Computed values

formula; symmetry; case; functional; remark; result
TiAl3; C2/m; Zr substituting for Ti, 1 in 9; GGA-PBEsol; doubtful: it relaxed to a cell whose proportions differ from the given one's by over 8%; substitution energy 0.17 eV
germanium(II) oxide; -; As(O) in a sheet, 6.25% As doping; HSE; -; WF 5.20 eV
Co₄HfGe₆; I4̄2m, No. 121; (001) face, 12.8 Å thin film; GGA-PBEsol; -; surface energy σ 1.43 J/m²
BiSc₃S₆; P2₁/m, No. 11; -; SCAN; doubtful: it includes the strain energy of another functional's geometry; formation energy -1.70 eV atom⁻¹
SnPb₇S₄Se₄; P2/m, No. 10; Vac(Se)⁰, 32-atom supercell, elemental reference states; OFR2; doubtful; formation energy E_f 2.33 eV
AgIn8; I4/mmm; (100) surface, 9.8 Å film; DFT-LDA; -; WF 4.10 eV
BaPd2SnSb; P4/nmm; (100) surface, 7.0 Å film; HISS; -; density of states within about 0.2 eV of the Fermi energy 0.505 states/eV per atom
Sn₄Ge₄Se₇S₅; P1, No. 1; -; r2SCAN-L; doubtful: it includes the strain energy of another functional's geometry; energy of mixing ΔE_mix (reference states: SnGeSe₃ and SnGeS₃, both in space group P21/c) 5.293 meV per atom